formula & case & functional & remark & result \\
\hline
isolated slab with 3 metal-atom layers built from bulk P21/c ZrO$_{2}$ in the (001) orientation & clean surface & r2SCAN+rVV10 & the same calculation in HSE06 missed its lab check; it may have no barrier to the lower form; only metastable; the k-mesh can miss a band edge & ionization energy from the bulk VBM at the surface with the higher vacuum level 7.67 eV; IE from the bulk valence band edge (lower-E$_{vac}$ face) 7.44 eV \\
T-phase (P42/nmc) Hf$_{0.5}$Zr$_{0.5}$O$_{2}$ (100) film with 8 layers of metal ions and vacuum on both sides & orientation referred to a 3.6 Å × 3.6 Å × 5.2 Å cell, cation planes alternately Hf and Zr, 2 surface O per 37 Å² on each face replaced with 2 F apiece & one-shot HSE06 on r2SCAN+rVV10 orbitals and geometries & not checked against measurements; it may have no barrier to the lower form; only metastable; the k-mesh can miss a band edge & ionization energy averaged over both surfaces 10.62 eV; electron affinity referenced to the mean vacuum level of the two surfaces 4.42 eV; computed band gap E$_{g}$ (counting any surface states) 6.20 eV \\